SevenNet-0 (machine-learned potential) run on Ta4V3Rh [P4/mmm], Fe substituting for V (site 3 of 3), 1 in 12 finished: ΔE_sub = -0.3 eV
BEEF-vdW run on SrYZn2Ga2 [C2/m, No. 12], La at the Sr position (La_Sr), 1 in 4 (remark: doubtful: it includes the strain energy of another functional's geometry) finished: ΔE_sub = -0.2 eV
PBEsol run on SrRuIrO6 [P312, No. 149] finished: net spin moment = 0.1 μ_B/atom
LDA run on ScInSi2O7 [Imma, No. 74] (remark: doubtful: it includes the strain energy of another functional's geometry) finished: formation energy referenced to the Fd-3m phases of In2Si2O7 and Sc2Si2O7 = 13.38 meV per atom
PBEsol run on BaMgAu2Al2 (11-20) [P-3m1, No. 164], 4.5 Å film finished: surface energy per unit area = 0.9 J/m^2
r2SCAN run on MgPd2Ga [Fm-3m], (110) surface, 8.7 Å film finished: density of states within about 0.2 eV of the Fermi energy = 0.408 states/eV per atom
PBEsol run on Pt2Cu3Al2 [R3m, No. 160] finished: density of states within about 0.4 eV of the Fermi energy = 0.422 states/eV per atom
r2SCAN run on RbTl2F7 [Cmmm], (100) surface, 10.3 Å film finished: E_vac − E_VBM = 9.0 eV
LDA run on Cd3Zn2S5 [C2], (100) surface, 13.4 Å film (remark: doubtful: it includes the strain energy of another functional's geometry) finished: surface energy per unit area = 1.1 J/m^2
PET-OMAD-S (machine-learned potential) run on CaLa2Zn [Immm] finished: cell volume per atom = 29 A^3/atom
SevenNet-0 (machine-learned potential) run on Ca2PdAu [P21/m, No. 11] finished: cell volume per atom = 25 A^3/atom
r2SCAN run on Co3Cu3Al8 [P-1], neutral Cu-on-Al antisite (site 1 of 4), 28-atom cell finished: density of states within about 0.4 eV of the Fermi energy = 0.408 states/eV per atom
r2SCAN run on TiVN [P3m1, No. 156] finished: ΔEf = -1.3 eV atom⁻¹
optPBE-vdW run on ScHfP2 (10-10) [R-3m, No. 166], 10.6 Å film (remark: doubtful: it includes the strain energy of another functional's geometry) finished: surface energy per unit area = 2.1 J/m^2
SevenNet-l3i5 (machine-learned potential) run on K2HfH4F2 [Amm2, No. 38] finished: Voigt–Reuss–Hill shear modulus = 16.82 GPa, VRH-averaged elastic modulus E = 43.41 GPa, highest Γ-point phonon frequency of the simulation cell = 1546 cm⁻¹, Poisson's ratio νH in the Hill approximation = 0.290, longitudinal acoustic velocity (polycrystalline average) = 3.772 km s⁻¹, transverse sound velocity vt of the polycrystalline aggregate = 2.051 km s⁻¹
PET-MAD-S 1.6 (machine-learned potential) run on Hf3TaNb2C6 [C2/m] (remark: without LO-TO splitting) finished: highest Γ-point phonon frequency = 688 cm⁻¹
HSE06 run on GaAl4N5 (100) [I-4, No. 82], 10.4 Å film finished: electron affinity (EA) = 4.6 eV
HISS run on Nb8Co [I4/mmm, No. 139] finished: density of states within about 0.2 eV of the Fermi energy = 0.668 states/eV per atom
r2SCAN run on Ba2BiI [R-3m, No. 166] finished: a-axis lattice constant = 5.138 angstrom, unit-cell edge length c = 24.93 angstrom
HSE06 run on Hf2ZrTiPd4Ge8 [I4mm, No. 107] finished: density of states within about 0.4 eV of the Fermi energy = 0.428 states/eV per atom, formation energy referenced to the P4mm phases of HfTiPd2Ge4 and HfZrPd2Ge4 = 6.954 meV per atom
r2SCAN+rVV10 run on Ir2Pt [Cmcm, No. 63] finished: density of states within about 0.4 eV of the Fermi energy = 1.133 states/eV per atom
PBEsol run on Cd3ZnSn2O8 [Imm2, No. 44], Al at the Sn position (Al_Sn), 1 in 4 finished: largest local spin magnetic moment μ_spin = 0.156 Bohr magnetons
r2SCAN+rVV10 run on TlCrC2O6 [R-3, No. 148], neutral Cr self-interstitial (Cr_i), 30-atom cell finished: total spin moment ms of the cell = 15 Bohr magnetons, largest local spin magnetic moment μ_spin = 3.626 Bohr magnetons
r2SCAN+rVV10 run on CoGe [Pnma], (001) surface, 9.1 Å film finished: workfunction = 4.7 eV